First-principles data

Compound  Symmetry  System  Theory  Remark  Result
Cs₂PdTe₂  #71  -  PBEsol  -  V/N 37.1 Å^3/atom
Au₂Ag  #139  Pt(Ag) center, 1/9 substitution  HSE06  doubtful  ΔE_sub -0.10 eV
orthorhombic perovskite NaUO₃  -  N(O) center (4-fold site), 1/24 substitution  PBEsol+U  -  total spin moment m_s of the cell 9 μ_B; highest spin magnetic moment among all atomic sites 0.940 μ_B
LaFe₂PN(100) slab  #63  5.6-Å-thick slab  r2SCAN+rVV10  -  DOS near E_F (about ±0.2 eV) 0.864 states/eV per atom
Cs₂K₄IBr₅  #65  -  MS-PBEl  doubtful: it includes the strain energy of another functional's geometry  ΔE_f -1.77 eV per atom
Hf₃Se  #63  -  r2SCAN+SOC  -  DOS near E_F (about ±0.4 eV) 0.610 states/eV per atom
MnRu₂As(110) slab  #225  8.4-Å-thick slab  WC  -  DOS near E_F (about ±0.2 eV) 0.546 states/eV per atom; near-E_F spin polarization 29.81 %; highest spin magnetic moment among all atomic sites 3.609 μ_B
Mg₃RuPd₂Sn₃(10-10) slab  #189  19.7-Å-thick slab  PBEsol  -  work function Φ 4.35 eV
Rb₂NiAs₂(100) slab  #63  6.8-Å-thick slab  PBEsol  -  avg. NN distance r_NN 2.672 Å; z_max − z_min of the slab's atomic positions 5.273 Å; minimum atomic pair distance r_min 2.305 Å
ScWN₃(001) slab  #11  7.5-Å-thick slab  MS2  -  computed E_gap 2.26 eV
Sr6InAl  I4/mmm  (100) surface, 11.4 Å film  PBEsol  -  surface energy 0.47 J/m²
Cs₂AuMnBr₆(100) slab  #139  11.6-Å-thick slab  HSE06  -  computed E_gap 1.62 eV